Formula  Symmetry  Theory  Mean distance from Ru to its 9 nearest neighbours [Å]
La2RuAg  P21/m  r²SCAN  3.026